crystal; space group; case; theory; remark; result
C54 Al2Ru; -; Mn_{Ru}, 25% Mn-doped; PBEsol+DMFT; -; "largest lasting moment of a d shell in the paramagnet 1.334 μB; largest instantaneous moment of a d shell 2.242 μB"
triclinic Ga2MnS3Te; P1, No. 1; -; PBEsol+DMFT; -; "largest lasting moment of a d shell in the paramagnet 4.775 μB; largest instantaneous moment of a d shell 4.800 μB"
Ni8Sb; I4/mmm; (001) surface, 3.6 Å film; PBEsol+DMFT; -; "largest lasting moment of a d shell in the paramagnet 0.505 μB; largest instantaneous moment of a d shell 1.026 μB; mass enhancement of the quasiparticles 3.309"
trigonal CrMo2S2Se4; P3m1, No. 156; Sb_{Se} (site 2 of 4), 1/16 substitution; PBEsol+DMFT; doubtful: the cells may differ in a second way, such as a distortion that only some of them made, so their differences needn't come from the stated change; "largest lasting moment of a d shell in the paramagnet 1.001 μB; largest instantaneous moment of a d shell 2.244 μB"
rock-salt NbC; Fm-3m; -; PBEsol+DMFT; -; "largest lasting moment of a d shell in the paramagnet 0.021 μB; largest instantaneous moment of a d shell 1.655 μB"
D022 Al3Ti; -; Sb_{Ti}, 20% Sb-doped; PBEsol+DMFT; -; "largest lasting moment of a d shell in the paramagnet 0.122 μB; largest instantaneous moment of a d shell 1.669 μB"
cubic FeCrTa2; Fm-3m, No. 225; -; PBEsol+DMFT; -; "largest lasting moment of a d shell in the paramagnet 0.237 μB; largest instantaneous moment of a d shell 1.764 μB"
tetragonal SnRh2Cr; P4/mmm, No. 123; vanadium substitutional on chromium, 1/8 substitution; PBEsol+DMFT; -; "largest lasting moment of a d shell in the paramagnet 4.089 μB; largest instantaneous moment of a d shell 4.216 μB"